DFT results

Q: What does PBE+U give for the Mo(100)/CaO/MnO/MgO heterostructure at −1% strain?
A: The work function W is 2.45 eV, the E_ord is 37.0 meV, the thickness-integrated film stress is -6.87 N/m and the ideal work of separation is 1.58 J/m2.

Task: estimate the DFT code (PBE) result for the Ag(100)/MnO/NiO stack strained by +2%.
Answer: work function W 4.13 eV, E_ord 42.2 meV, thickness-integrated film stress 3.19 N/m and ideal work of separation 0.586 J/m2

Task: estimate the spin-polarised PBEsol result for platinum with successive overlayers of Ni₁, Co₃ and Zn₁ (strain −2.5%).
Answer: work function W 4.51 eV

Task: estimate the DFT code (r2SCAN) result for MgO/NiO/MgO/Pt(100) under 2% tensile strain.
Answer: work function W 3.28 eV, E_ord 128 meV, thickness-integrated film stress -4.92 N/m and ideal work of separation 1.03 J/m2

Q: What does VASP (PBE+U) give for Ag(100)|MgO|NiO|MgO at −0.5% strain?
A: The work function W is 2.95 eV, the E_ord is 60.5 meV and the ideal work of separation is 0.362 J/m2.

Q: What does spin-polarised PBEsol give for Os/Co3/Cu2 at −0.8% strain?
A: The work function W is 4.63 eV and the capping-layer work of separation W_sep is 3.77 J/m2.

Q: What does our DFT code (r2SCAN) give for Au(100)|MgO|MnO|NiO at −1.5% strain?
A: The work function W is 3.82 eV, the E_ord is 33.3 meV, the thickness-integrated film stress is -2.47 N/m and the ideal work of separation is 1.48 J/m2.

Task: estimate the Quantum ESPRESSO (ultrasoft) result for Cu/Co1/Ni3/Co1/Rh1/Cu2/Zn1 at +2% strain.
Answer: work function W 4.68 eV

Task: estimate the PBE+U result for Mo(100)|CaO|MnO at −1.2% strain.
Answer: work function W 2.55 eV, E_ord 18.2 meV, thickness-integrated film stress -9.16 N/m and ideal work of separation 1.53 J/m2

Task: estimate the VASP (PBE+U) result for molybdenum (100) covered by MgO and then MnO at a strain of −0.5%.
Answer: work function W 2.28 eV, E_ord 8.72 meV, thickness-integrated film stress 2.43 N/m and ideal work of separation 2.20 J/m2

Q: What does VASP (PBE+U) give for Ag(100)|MgO|MnO at −2% strain?
A: The work function W is 2.85 eV, the E_ord is 36.2 meV and the ideal work of separation is 0.357 J/m2.

Task: estimate the DFT code (r2SCAN) result for NiO/NiO/NiO/Ag(100) under 2% tensile strain.
Answer: work function W 3.82 eV, E_ord 117 meV, thickness-integrated film stress 10.1 N/m and ideal work of separation 0.982 J/m2